Crystal	Case	Theory	Remark	Result
4H-carborundum	B incorporated on the C sublattice next to a F interstitial defect, 4H polytype, charge 0, on the C site with 4 Si at 1.89 Å, atom: Si with 1 F at 1.63 Å and 3 C at 1.83 to 1.85 Å, 1.6 Å from the defect	PBEsol ΔSCF on r²SCAN geometries	such values missed their lab check; the frozen core may make Si's shifts 10 to 20% too large	Si 2p binding energy shift with respect to the corresponding site in the pristine bulk 0.94 eV; Si 2p BE shift referenced to the mean over Si sites in the pristine host 0.92 eV
amorphous Si₃N₄, surface groups: 4.3 NH₂/nm² + 4.3 NH/nm²	tricarbonyl(cycloheptatriene)molybdenum adsorbed on a full inhibitor layer of acetic acid (bound by AcOH + NH2* → C2H3O2* + NH3; 4.3 per nm²), 1.16 nm² supercell	rev-vdW-DF2//r²SCAN+rVV10	not checked against measurements; one patch of a glass that a learned potential made; the slab has a lower form	adsorption energy for molecular (undissociated) adsorption, negative if favorable -0.76 eV
SiCl₄ on the rutile GeO₂ (110) surface, bare	adsorbed without dissociation, 0.93/nm²	rev-vdW-DF2//r²SCAN+rVV10	not checked against measurements; depends on the slab's thickness; at best metastable, as a reacted form is lower in r2SCAN+rVV10	E_ads (negative for stable adsorption) -0.58 eV
F-43m InAs host with silicon incorporated at 3.12% of the arsenic lattice positions (5.6×10²⁰ cm⁻³)	non-SOC calculation, ordered array of charge-neutral dopants, undoped r2SCAN+rVV10 cell parameters	HSE06 on r²SCAN geometries	not checked against measurements	VBM energy of the doped crystal relative to the pristine VBM, after alignment at the host cores 0.111 eV; Bloch spectral weight of the VB edge 96 %; silicon character of the valence band edge 3.9 %; shift of the conduction band minimum on doping, referenced to the host atomic cores 0.098 eV; band-unfolding weight of the CBM state 98 %; proportion of the CBM wavefunction residing on Si 1.2 %